- reaction Ru(C2H5)Cp(CO)2* → Ru(C2H5)(CO)2* + (Cp)* on Ru(0001) precovered with 3.8 NH per nm², 1.59 nm² cell: RPBE//rev-vdW-DF2 (remark: DFT didn't follow the whole path) energy of the transition state relative to the gas-phase reactant 0.93 eV
- elementary step HCOOH* → CHOH* + O* on CH2CHCH2-covered Mo(321) with 2.7 preadsorbed CH2CHCH2 per nm², 1.11 nm² cell: rev-vdW-DF2 (remark: this method missed its lab check on clean surfaces' barriers; any barrier to entering the layer is left out) energy of the transition state relative to the gas-phase reactant -1.42 eV
- decomposition of *RhCl(PF3)2 to *RhCl(PF3) and *PF3 on NH-modified Rh(211) (NH coverage 7.9 nm⁻²), 1.78 nm² cell: rev-vdW-DF2 (remark: this method missed its lab check on clean surfaces' barriers; the saddle has no imaginary mode on a rigid slab; the top lies below the separated reactants or products) energy of the transition state relative to the gas-phase reactant -2.49 eV
- reaction Ir(hfac)(CO)2* → Ir(CO)2* + hfac* on Ir(211) precovered with 7.7 NH per nm², 1.82 nm² cell, hfac: hexafluoroacetylacetonate: rev-vdW-DF2 (remark: this method missed its lab check on clean surfaces' barriers; the barrier may be far too high, as the path may not begin at the reactant's lowest pose; DFT didn't follow the whole path) energy of the transition state relative to the gas-phase reactant -0.89 eV
- reaction SiH3N(CH3)2* → N(CH3)2* + SiH3* on Si-terminated CoSi2(111) precovered with 2.7 Me-amd per nm², 1.49 nm² cell, Me-amd: N,N'-dimethylacetamidinate: optB88-vdW//rev-vdW-DF2 (remark: the same calculation in rev-vdW-DF2 missed its lab check on clean surfaces' barriers; the layer has a lower arrangement that the search missed; the layer rearranges into a higher form than its reference, and a lower one may exist; only an estimate, as no saddle converged) energy of the transition state relative to the gas-phase reactant 0.63 eV
- elementary step SiH2I2* → SiH2I* + I* on Si-terminated MoSi2(112) (tetragonal phase) at an initial I* coverage of 5.6 nm⁻², 1.24 nm² cell: RPBE//rev-vdW-DF2 (remark: the barrier may be far too high, as the path may not begin at the reactant's lowest pose; the surface itself rearranges; the layer rearranges into a higher form than its reference, and a lower one may exist; the search may have missed a lower arrangement of the layer) energy of the transition state relative to the gas-phase reactant 2.70 eV
- reaction AlCl3* → AlCl2* + Cl* on Al-terminated RuAl(100) precovered with 2.5 Me-amd per nm², 1.61 nm² cell, Me-amd: N,N'-dimethylacetamidinate: r2SCAN+rVV10//rev-vdW-DF2 (remark: the same calculation in rev-vdW-DF2 missed its lab check on clean surfaces' barriers; the barrier may be too high, as the path starts above the reactants' lowest state; the saddle has no imaginary mode on a rigid slab) energy of the transition state relative to the gas-phase reactant -2.00 eV
- MoO2Br2* → MoO2Br* + Br* over Si-terminated Mo3Si(110) in the presence of 7.4 CH3 per nm², 1.35 nm² cell: optB88-vdW//rev-vdW-DF2 (remark: the same calculation in rev-vdW-DF2 missed its lab check on clean surfaces' barriers; the layer has a lower arrangement that the search missed; the surface itself rearranges; the layer rearranges into a higher form than its reference, and a lower one may exist) energy of the transition state relative to the gas-phase reactant 0.25 eV, energy of the transition state less that on the clean surface, both relative to the gas 3.11 eV
- reaction Cu(P(CH3)3)(Cp)* → Cu(Cp)* + P(CH3)3* on Al-terminated θ-CuAl2(001) precovered with 2.7 CH3CH(CH2)CH3 per nm², 1.83 nm² cell: RPBE//rev-vdW-DF2 (remark: the surface itself rearranges; the layer rearranges into a higher form than its reference, and a lower one may exist; the search may have missed a lower arrangement of the layer) energy of the transition state relative to the gas-phase reactant 1.45 eV, energy of the transition state less that on the clean surface, both relative to the gas 1.51 eV